Calculated properties

ZnBeIr4Ti2 (R-3m) / r²SCAN / mass per unit volume: 14.43 g cm⁻³ / decomposition energy (negative if stable): 4 meV/atom / energy of cohesion: 6.22 eV/atom / density of states at the Fermi level: 0.05 per eV per atom
GaAu4Pt2 (I4/mmm) / r²SCAN / mass per unit volume: 18.09 g cm⁻³ / decomposition energy (negative if stable): 26 meV/atom / energy of cohesion: 4.18 eV/atom / density of states at the Fermi level: 0.25 per eV per atom
BeZn2MgTe4 (I-4) / r²SCAN / mass per unit volume: 4.96 g cm⁻³ / decomposition energy (negative if stable): 28 meV/atom / energy of cohesion: 2.83 eV/atom
YKTe2 (R-3m) / r²SCAN / mass per unit volume: 4.46 g cm⁻³ / decomposition energy (negative if stable): -153 meV/atom / energy of cohesion: 4.05 eV/atom